Simulation summary

PBEsol predicts that PbSiGe2 in P3m1 has a lattice parameter a of 4.168 Å, a cell length c of 6.918 Å, a theoretical density of 6.072 g/cm³, an average distance from each atom to its closest neighbor of 2.491 Å, a d_min(Ge–first shell) of 2.413 Å and a largest Ge–ligand distance in the first coordination shell of 2.722 Å.

PBE predicts that LuCrGe2 in Cmcm (remark: doubtful: it includes the strain energy of another functional's geometry) has an E_form of -0.2 eV atom⁻¹.

vdW-DF-cx predicts that In4Al2N3P3 in Cm (shear strain of +6.75% between the [010] and [100] directions) has a near-Fermi-level density of states (DOS, window half-width ≈ 0.4 eV) of 0.108 states/eV per atom.

PET-OMAD-S (machine-learned potential) gives ordered Sc0.8Al0.2N in R-3m a G_Hill of 154.3 GPa, a VRH-averaged elastic modulus E of 371.2 GPa, an elastic constant C11 of 426.8 GPa, an elastic constant C12 of 104.5 GPa, an elastic constant C13 of 93.51 GPa and an elastic constant C33 of 437.2 GPa.

r2SCAN gives α-Ti in P63/mmc (+1.5% uniaxial strain along [1-100]) (remark: without LO-TO splitting) a highest phonon wavenumber at q = 0 (without LO–TO splitting) of 170 1/cm.

PBE predicts that BaYCu2O5 in P4/mmm has a lattice parameter a of 3.892 Å, a cell length c of 7.564 Å, a theoretical density of 6.281 g/cm³ and an average distance from each atom to its closest neighbor of 2.115 Å.

PBEsol predicts that AlB2P2As in P3m1 (under biaxial strain of +3% in the (10-10) plane) has a near-Fermi-level density of states (DOS, window half-width ≈ 0.2 eV) of 0.261 states/eV per atom, an E_strained − E_unstrained of 22.48 meV/atom and an average in-plane stress (tensile positive) of 7.849 GPa.

SevenNet-l3i5 (machine-learned potential) predicts that TiMo in Cmmm (+0.5% uniaxial deformation along [010]) has a frequency of the lowest Γ-point optical mode (negative values denote imaginary frequencies) of 107.1 1/cm.

PBEsol predicts that BiAlO3 in R3m (under biaxial strain of +1% in the (0001) plane) has a lattice parameter a of 5.409 Å, a cell length c of 6.684 Å, a theoretical density of 8.353 g/cm³, an average distance from each atom to its closest neighbor of 1.951 Å, a d_min(Bi–first shell) of 2.267 Å and a largest Bi–ligand distance in the first coordination shell of 2.267 Å. Experiment gives unstrained BiAlO3 (perovskite, R3c) a density of 8.201 g/cm³ (from unit-cell volume).

PBE gives Li4MoRu3P4 in Amm2 a near-Fermi-level density of states (DOS, window half-width ≈ 0.4 eV) of 0.481 states/eV per atom.

HSEsol gives 2H-SnS2 in P-3m1 a calculated band gap of 2.0 eV. Measurements on it find a band gap of 2.3 eV (hexagonal).

PET-OMat-S (machine-learned potential) predicts that tantalum arsenide (TaAs) in I4_1md has a volume per atom of 18 A^3/atom.